{"formula": "hydroxylated α-cristobalite SiO2(101) (4.9 OH/nm², single silanols)", "case": "etch step (*O)3Hf(OH) + HF(g) → (*O)3HfF + H2O(g) (HF replacing OH; Hf in place of the reacting Si atom), cell area 1.63 nm²", "xc": "RPBE//r²SCAN+rVV10", "remark": "r2SCAN+rVV10 missed its lab check on barriers; a barrierless path may exist; a higher saddle may lie on the way; the saddle covers only a later part of the step", "activation energy relative to the start of the reaction path [eV]": 0.28, "ΔE‡ measured from the separated reactants [eV]": -0.87, "ΔE_overall (maximum of later-state minus earlier-state energy, incl. desorption) [eV]": 0.50}
{"formula": "AlEt3 adsorbed on bare α-Al2O3(0001)", "case": "molecular adsorption, coverage 0.73 nm⁻²", "xc": "RPBE-D3//r²SCAN+rVV10", "remark": "not checked against measurements; counts from the monomer, though the vapour can be largely dimers; at best metastable, as a reacted form is lower in r2SCAN+rVV10", "adsorption energy, negative when adsorption is favourable [eV]": -2.56}
{"formula": "hydroxylated monoclinic ZrO2(-111) surface (4.5 bridging OH/nm²)", "case": "surface Zr atom (bonded to 6 O, and to C of the adsorbate; 1.6 Å below the adsorbate-free surface's top heavy atom) beside the adsorbed product of the step OH* + aniline → NHPh* + H2O, surface concentration Γ = 0.75 nm⁻²", "xc": "PBEsol ΔSCF on r²SCAN+rVV10 geometries", "remark": "its lab check passed, but had no case like this; the product may have lower forms; less sure for a transition metal in a compound", "ΔEB(Zr 3d5/2) relative to the substrate line [eV]": -0.31}
{"formula": "bare Ir(111)", "case": "S atom (bonded to 4 F, and to Ir of the surface) of intact adsorbed SF4, coverage 0.98 per nm²", "xc": "RPBE ΔSCF on r²SCAN+rVV10 geometries", "remark": "its lab check passed, but had no case like this; at best metastable, as a reacted form is lower", "binding energy of the S 2p3/2 photoemission line (zero at the Fermi level, calibrated using one measured line) [eV]": 168.14}
{"formula": "otherwise H-covered Si(001)-2×1", "case": "reaction SnH4(g) → SnH3* + H* (dissociative adsorption) at the two atoms of one dimer (bare Ge and bare Ge), 2.36 nm² cell", "xc": "ωB97M-V//r²SCAN+rVV10", "remark": "r2SCAN+rVV10 missed its lab check on barriers", "forward reaction barrier from the adsorbed state [eV]": 0.22, "apparent barrier referenced to separated reactants [eV]": -0.32, "reverse activation barrier Ea(rev) [eV]": 1.99}
{"formula": "aqueous cleavage of the Si-F bond of Si(OH)3-F by water (helped by F⁻)", "case": "associative attack at 1 molar etchant, with 3 more water molecules included explicitly", "xc": "ωB97M-V/SMD//B3LYP-D4", "remark": "this method missed its lab check", "G(reactant complex) − G(separated reactants) at 25 °C [kJ mol⁻¹]": 2.7, "ΔG of TS1 for Si-O bond formation at 25 °C with respect to the separate reactants [kJ mol⁻¹]": 33.3, "relative Gibbs energy of intermediate 1 (adduct, 25 °C, separated reactants = 0) [kJ mol⁻¹]": 28.5, "Gibbs free energy of the second intermediate (adduct) relative to the separated reactants at 25 °C [kJ mol⁻¹]": 32.0, "ΔG(TS3, Si–F cleavage + H transfer) vs. separated reactants at 25 °C [kJ mol⁻¹]": 54.8, "free energy of the product complex with respect to the isolated reactants at 25 °C [kJ mol⁻¹]": 23.3}
{"formula": "Ti-doped polar orthorhombic ZrO2 (Pca2₁) with Ti on 6.25% of cation sites", "case": "0% biaxial strain relative to the polar phase's (001) plane, lowest-energy orientation for this phase, one Zr30Ti2O64 SQS cell", "xc": "DFT-PBEsol", "remark": "not checked against measurements", "relative energy (polar Pca2_1 film = 0) [meV per formula unit]": 0.0}
{"formula": "surface reaction CH3CH(CH3)NC(CH3)O(ads) + O(ads) → CH3C(CH3)NC(CH3)O(ads) + OH(ads) on Cu(111)", "xc": "optB88-vdW//rev-vdW-DF2", "remark": "not checked against measurements", "ΔE of reaction with adsorbates at infinite separation [eV]": 0.36}
{"formula": "the aqueous equilibrium [SnCl2(H2O)4]²⁺ + Cl⁻ ⇌ [SnCl3(H2O)3]⁺ + H2O", "xc": "ωB97M-V/SMD//B3LYP-D4 with 12 explicit outer waters", "remark": "this method missed its lab check; the method's mean absolute error on like measurements is 1.8 log units", "binding constant expressed as log10 K at 25 °C": 3.8, "standard-state reaction Gibbs free energy (25 °C) [kJ mol⁻¹]": -21.4}
{"formula": "clean AlN(10-10)", "case": "C atom (in CH3Ga; bonded to 3 H and Ga) of reacted GaMe3 (split into CH3Ga (on Al and N) and 2 × CH3 (on Al)), surface concentration Γ = 1.08 nm⁻²", "xc": "HSE06 ΔSCF on r²SCAN+rVV10 geometries", "remark": "not checked against measurements; other products may be lower", "ΔBE(C 1s) vs. C bonded to 3 H and Ga in GaMe3(g) [eV]": -0.07}
{"formula": "Pt", "sg": "Fm-3m", "case": "isolated 1.18 nm thick (100) slab, 6-atomic-layer film with current flowing along [011] at 300 K", "xc": "RPBE on rescaled PBEsol geometries", "remark": "not checked against measurements", "width-normalised Sharvin conductance GSh/W [G₀/nm]": 23.2, "area-normalized ballistic conductance [×10¹⁵ S/m²]": 1.50, "ballistic conductance per area normalized to the bulk value": 0.747, "ratio of electrical conductivity to that of the bulk for a common constant relaxation time": 0.517}
{"formula": "Pca2₁ Hf0.5Zr0.5O2 with 12.5% Bi on cation sites, compensated by vacancies on 3.12% of O sites", "case": "zero pressure, one Hf14Zr14Bi4O62 SQS", "xc": "r²SCAN+rVV10", "mean static dielectric constant at fixed strain": 26.0, "εaa(0) at fixed strain, a being the long axis": 22.4, "ε22^S (static)": 26.6, "low-frequency dielectric constant along [001], the polar axis, at constant strain": 29.0}
{"formula": "WSi2", "sg": "I4/mmm", "case": "free-standing 0.91 nm thick (110) film, 4 atomic layers", "xc": "RPBE on rescaled r²SCAN geometries", "remark": "this method missed its lab check on elements' work functions", "WF [eV]": 4.23}
{"formula": "Ru(chd)(CO)2 adsorbed on Ru/Si-terminated CsCl-type RuSi(110)", "case": "chd: 1,3-cyclohexadiene", "xc": "RPBE//rev-vdW-DF2", "remark": "the same calculation in rev-vdW-DF2 missed its lab check", "formation energy relative to Ru(s), CH4(g), H2O(g) and H2(g) [eV]": 10.69}
{"formula": "clean W(110)", "case": "N atom (in C6H18HfN3; bonded to 2 C and Hf, and to W of the surface; one of 2 alike) of the adsorbed product of the step Hf(NMe2)4 → Hf(NMe2)3* + NMe2*, surface concentration Γ = 0.88 nm⁻²", "xc": "PBEsol ΔSCF on r²SCAN+rVV10 geometries", "remark": "its lab check passed, but had no case like this; the product may have lower forms", "binding energy of the N 1s photoemission line (zero at the Fermi level, calibrated using one measured line) [eV]": 398.84}
{"formula": "B- and P-doped silica glass with B:P:Si = 3:2:14 (simulated as Si28B6P4O75)", "case": "one NH3 molecule, most favorable site in one cell, center to nearest glass atom 2.27 Å before insertion, shortest contact after insertion 1.67 Å for N–B, no thermal motion", "xc": "r²SCAN+rVV10", "remark": "the glass is a bond-switching model", "rigid-host harmonic frequency ω of guest mode 7 (in descending order of frequency) [cm⁻¹]": 840, "rigid-host harmonic frequency ω of guest mode 8 (in descending order of frequency) [cm⁻¹]": 830, "rigid-host harmonic frequency ω of guest mode 9 (in descending order of frequency) [cm⁻¹]": 440, "rigid-host harmonic frequency ω of guest mode 10 (in descending order of frequency) [cm⁻¹]": 270, "rigid-host harmonic frequency ω of guest mode 11 (in descending order of frequency) [cm⁻¹]": 210, "rigid-host harmonic frequency ω of guest mode 12 (in descending order of frequency) [cm⁻¹]": 210}
{"formula": "nitrogen substituting for oxygen in amorphous InGaZnO4 generated with a cooling rate of 270 K/ps", "case": "Fermi level at the conduction band edge, reference states ½N2 and ½O2, oxygen site with original nearest neighbors Zn (1.93 Å) and In (2.06, 2.13 Å)", "xc": "HISS", "remark": "a learned potential made the glass; not checked against measurements, and a related check on crystals missed; a single hole may be bound too weakly; one site in one model", "energy required to form the defect in charge state 0 [eV]": 4.72}
{"formula": "a-HfSiO4", "case": "reaction Hf-O + HCl → Hf-Cl + H-O of one molecule with one Hf-O bond, single site chosen for low TS energy, bond length: 1.99 Å, attacked Hf coordination: 5 O, leaving O coordination: 1 Si + 1 Hf, bond angle at that O: 109°", "xc": "PBE0-D3(BJ) on r²SCAN+rVV10 geometries", "remark": "the same calculation in r2SCAN+rVV10 missed its lab check on reaction energies; a learned potential made the glass; other bonds change too; the search is unsure in glasses with a metal; the attacked bond doesn't fully break", "ΔrE relative to the infinitely separated molecule and glass, negative if exoergic [eV]": -0.69}
{"formula": "forward reaction of the aqueous equilibrium H2O2 + [B(OH)3(OOH)]⁻ ⇌ H2O + [B(OH)2(OOH)2]⁻", "case": "solutes in molecular (undissociated) form, 1 M in pure water, implicit solvation only", "xc": "ωB97M-V/C-PCM//B3LYP-D4", "remark": "checked against only a few measurements", "ΔG_rxn at 25 °C [kJ mol⁻¹]": -12.3}
{"formula": "diamond cubic Si", "case": "substitutional iron, charge -1, spin 5/2, about Td symmetry, nucleus: Si with 4 Si at 2.35 to 2.36 Å, 7.7 Å from the atom with the most spin, mean of 12 alike", "xc": "PBEsol on HSE06 geometries", "remark": "not a gapped ground state in this method", "net spin within the atom's Voronoi cell [electrons]": 0.010}
{"formula": "gaseous Et2S2", "case": "name: diethyl disulfide", "xc": "ωB97X-D3(BJ)", "charge on each CH3 unit by Hirshfeld partitioning [e]": 0.01, "charge on each CH2 unit by Hirshfeld partitioning [e]": 0.02, "net charge on each S atom from Hirshfeld population analysis [e]": -0.03}
{"formula": "a free-standing (100) film of 6 cation layers cut from polar orthorhombic (Pca21) Hf0.5Zr0.5O2", "case": "polar axis c, Hf and Zr in alternate planes, with 2 NH3 taken up on each face per 26 Å² cell", "xc": "LDA on r²SCAN+rVV10 geometries", "remark": "not checked against measurements", "E_surf (mean of both faces, relative to the crystal and free NH3 at 0 K) [J/m2]": 0.19, "total energy referenced to the bulk monoclinic (P21/c) crystal and isolated NH3 molecules at T = 0 K [meV per cation]": 94.2, "ΔE_bulk of the parent phase relative to the m-phase (P21/c) [meV per cation]": 43.3, "adsorption energy per NH3 relative to the bare film (negative if favorable) [eV]": -1.297}
{"formula": "Pca2₁ ZrO2 with 3.12% Ca on cation sites, compensated by vacancies on 1.56% of O sites", "case": "(001) thin film, in-plane biaxial strain +3%, one Zr31CaO63 quasirandom supercell, homogeneous ferroelectric switching along the Pbcm path in which O²⁻ penetrates the cation planes", "xc": "DFT-PBEsol", "remark": "not checked against measurements", "ΔEsw (switching barrier) [meV per formula unit]": 144.5, "energy of the switched state relative to the initial state, with the dopant sites unchanged [meV per formula unit]": 0.0, "spontaneous polarisation along c, taken as half the switched charge [μC/cm2]": 71.0}
{"formula": "gas-phase dissociation PGMEA⁺ (rearranged) → CH3OCH2CH(CH3)OCO + CH3⁺", "case": "parent molecule: 1-methoxy-2-propyl acetate", "xc": "ωB97M-V//ωB97X-D3(BJ)", "remark": "not checked against measurements", "dissociation energy at 0 K [eV]": 5.47}